Simulation summary

- MgCdS2 [R-3m]: DFT-r2SCAN electron effective mass 0.31 m0